rhombohedral Zr$_2$Hf$_2$C$_3$N (R$\bar{3}$m) / rev-vdW-DF2 / enthalpy of formation -1.29 eV per atom
tetragonal BaBiSe$_2$F (P4/nmm) / HSE06 / enthalpy of formation -1.86 eV per atom
rhombohedral CrNiF$_6$ (R$\bar{3}$) / r2SCAN / enthalpy of formation -2.58 eV per atom
orthorhombic MnPt$_5$ (Cmmm) / mBEEF (remark: doubtful: it includes the strain energy of another functional's geometry) / enthalpy of formation -0.37 eV per atom